When rhombohedral AlBNAs (R3m) is calculated with PET-OMat-S (machine-learned potential), the shear modulus (Hill average) is 96.79 GPa, the Young's modulus (Hill average) is 236.8 GPa, the elastic constant C11 is 311.5 GPa, the elastic constant C12 is 64.84 GPa, the elastic constant C13 is 52.95 GPa and the elastic constant C33 is 318.4 GPa.

We ran r2SCAN meta-GGA on tetragonal AlCo₂Mo (P4/mmm) and found that its lowest optical phonon at the zone centre (negative if imaginary) is 174.1 cm⁻¹.

We ran GGA-PBEsol on hexagonal Cu₂TaTi (P-6m2) and found that its resistivity times mean free path, ρλ (along c) is 8.994 10⁻¹⁶ Ω m².

We ran PET-OMAD-S (machine-learned potential) on tetragonal CdMgO₂ (P4/mmm) and found that its bulk modulus is 149 GPa.

We ran HSE06@PBE on cubic perovskite CaCsF₃ (Pm-3m) and found that its computed smallest direct gap is 9.377 eV.

When cubic Bi₃Ag₄Mg₄Sb (P-43m) is calculated with GGA-PBEsol, the formation energy is -0.17 eV per atom.

We ran GGA-PBEsol on tetragonal MgGeN₂ (I-42d) and found that its long-wavelength refractive index (mean over directions) is 2.258 and its birefringence (extraordinary less ordinary index) is 0.091.

When YAlN2 (P3m1) (+3% biaxial strain in the (0001) plane, other dimensions held) is calculated with r2SCAN meta-GGA, the electron effective mass is 0.23 electron masses.